DFT results

| formula | case | functional | remark | segregation energy from its most stable site in bulk Ir (negative if bound) (most stable site) [eV] |
|---|---|---|---|---|
| B impurity in a Σ5(001) twist boundary of FCC Ir | 1.35 at/nm² of solute | DFT (PBEsol) | the same calculation in r2SCAN missed its lab check | -1.49 |